Compound	Space group	Method	Result
HfVSi	P4/nmm	anisotropic Eliashberg theory in PBEsol	T_c obtained by solving the anisotropic Eliashberg equations 0.0 K
Zr3Nb2Si3C	P63/mcm	DFT (r2SCAN)	net magnetization 0.00 Bohr magnetons per atom
Zr2CSb	P63/mmc	DFT-PBEsol	formation energy from the elements -0.89 eV/atom
pyrite-type SiAs2	Pa-3	DFT (r2SCAN)	net magnetization 0.00 Bohr magnetons per atom
LiAu2P	I41/amd	r2SCAN, of the electrons alone, at long wavelengths	n_max − n_min 0.042; refr. index 3.195
Th2CPo	R-3m	r2SCAN+rVV10	net magnetization 0.00 Bohr magnetons per atom
ZnTe	F-43m	DD-r2SCANH with spin-orbit coupling	difference between the lowest direct and fundamental band gaps (E_dir − E_g) in DD-r2SCANH 0.00 eV
Cs2NaSbF6	R3m	DFT (r2SCAN)	atomic volume 29.1 Å^3/atom